Q: What does r²SCAN+rVV10 give for the reaction B-N + H2 → B-H + H-N of one molecule with one B-N bond in amorphous SiBCN containing 8 atomic percent hydrogen (modeled as Si28B24N54C8H10) (at one 1.49 Å bond picked as typical, with the attacked B bonded to 2 N and 1 C, and the leaving N to 1 B and 2 Si at angles of 104° and 129° to the bond, at the transition state) (remark: the glass is a bond-switching model; other bonds change too)?
A: The Bader effective charge of the B being attacked is 2.11 e, the Bader charge on the leaving N atom is -2.04 e, the net atomic charge of the molecule's attacking H from Bader analysis is -0.46 e and the Bader charge of the transferred hydrogen is 0.29 e.